{"compound": "polar orthorhombic (Pca21) ZrO2 with Mg on 3.12% of the cation sites and compensating vacancies on 1.56% of the O sites", "system": "clamped to the polar phase's (111) plane at +1% biaxial strain, in its own lowest orientation, one quasi-random Zr31MgO63 cell", "method": "r²SCAN+rVV10", "effective coordination number of Mg": 5.4, "mean bond length of Mg [Å]": 2.113, "effective coordination number of Zr": 6.6, "mean bond length of Zr [Å]": 2.148, "effective coordination number of O": 3.4, "mean bond length of O [Å]": 2.147}